Simulation summary

formula; symmetry; system; method; remark; substitution energy [eV]
fcc Zr; -; hafnium substitutional (HfZr), 1 in every 27 substituted; PET-OMat-S (machine-learned potential); -; 0.08
In5Ga2Sn4; C2/m; Pb substituting for Sn (8-fold site), 1 in 12; WC; doubtful: it includes the strain energy of another functional's geometry; 0.10
tetragonal ordered Hf0.5Ti0.5In0.5Al0.5; P4mm, #99; hafnium-site niobium (NbHf), 1 in every 8 substituted; PET-OMat-S (machine-learned potential); -; 0.09
pyrite-type IrO2; -; oxygen-site chlorine (ClO), 1 in every 16 substituted; GGA-PBEsol; -; 3.04
orthorhombic Ag7In2Ga2Sn; Cmmm, #65; silver-site platinum (PtAg) (next to 8 Ag and 4 Sn), 1 in every 14 substituted; HSE; -; -0.52
InAsS; P21/m; Te substituting for As, 1 in 8; vdW-DF; doubtful: it includes the strain energy of another functional's geometry; 0.20
BaInSnH; P3m1; Si substituting for In, 1 in 9; HSE; doubtful; 1.15
Tl5Te2Br; I4/mcm; Cl substituting for Br, 1 in 4; r²SCAN+rVV10+SOC; doubtful: it includes the strain energy of another functional's geometry; -0.09
La2PbSnO6; R3; N substituting for O (3-fold site), 1 in 24; GGA-PBEsol; -; 4.64
triclinic Pb7S2Te5; P-1, #2; lead-site germanium (GePb) (next to 3 S and 3 Te), 1 in every 14 substituted; GGA-PBEsol; -; 0.83
triclinic MgPb3Sn2Te6; P-1, #2; tellurium-site bismuth (BiTe) (next to 3 Pb and 3 Sn), 1 in every 18 substituted; GAM; doubtful: it includes the strain energy of another functional's geometry; 1.38
SnSiTe3; P-1; In substituting for Sn, 1 in 6; PET-OMat-S (machine-learned potential); -; 0.14
MoSi2-type Ti2Pd; -; palladium-site iron (FePd), 1 in every 9 substituted; r²SCAN; doubtful; 1.50
Mg2HgZnTe4; Pm; I substituting for Te (next to 1 Hg, 1 Mg and 2 Zn), 1 in 16; GGA-PBEsol; -; 0.43
cubic PdTl2F6; Fm-3m, #225; thallium-site tin (SnTl), 1 in every 8 substituted; LDA; doubtful: it includes the strain energy of another functional's geometry; -0.36
CaRuPd2Ga4; R-3m; Sr substituting for Ca, 1 in 4; r²SCAN+SOC; doubtful: it includes the strain energy of another functional's geometry; -0.01
tetragonal La5Ag2Sn; I4/mcm, #140; lanthanum-site lutetium (LuLa) (12-fold site), 1 in every 20 substituted; r²SCAN; -; 0.18
hexagonal ZrO; -; zirconium-site gallium (GaZr) (6-fold site), 1 in every 18 substituted; r²SCAN; -; 3.81
cubic CuBC4N4; P-43m, #215; copper-site tantalum (TaCu), 1 in every 4 substituted; r²SCAN+rVV10; -; 1.85
tetragonal RuCo2CuAl4; P4/mmm, #123; cobalt-site nickel (NiCo) (site 1 of 2), 1 in every 8 substituted; MACE-MPA-0 (machine-learned potential); -; -0.22
rhombohedral ordered SnSi2.5Ge0.5C3; R3m, #160; carbon-site nitrogen (NC) (site 4 of 6), 1 in every 18 substituted; vdW-DF-cx; doubtful: it includes the strain energy of another functional's geometry; -0.03
rhombohedral CaNi4O8; R-3m, #166; nickel-site gold (AuNi) (site 1 of 2), 1 in every 8 substituted; GGA-PBEsol; -; 3.75
LaTi2Rh2; I4/mmm; Lu substituting for La, 1 in 5; PET-OMAD-S (machine-learned potential); -; 0.20
monoclinic Cd2SnBr6; C2/m, #12; cadmium-site aluminum (AlCd), 1 in every 8 substituted; LDA; doubtful: it includes the strain energy of another functional's geometry; 0.74